Simulation summary

formula; space group; case; functional; result
Al3PtLa2; R-3m; In_Al center, sublattice concentration 1/12; PBEsol; density of states N(E) averaged over approximately E_F ± 0.4 eV 0.595 states/eV per atom
ordered Ba0.5Sr0.5RuO3; I-42m; -; r2SCAN; "lattice parameter along the a axis 5.602 angstrom; cell parameter along the c axis 8.007 angstrom; crystal density 6.912 g/cm3; mean distance to the closest neighbouring atom 2.130 angstrom; minimum distance between any two atoms 1.995 angstrom"